{"compound": "Zn9Hf2La", "space_group": "R-3m", "system": "neutral V(Zn) (site 2 of 3), 36-atom supercell, elemental reference states", "method": "r2SCAN+D3(BJ)-ATM", "defect formation energy [eV]": 0.83}
{"compound": "W2Sn2S7Se", "space_group": "Cm", "system": "neutral Sn-on-W antisite, 36-atom cell, from the pure elements", "method": "HSE06", "remark": "doubtful: it includes the strain energy of another functional's geometry", "defect formation energy [eV]": 0.30}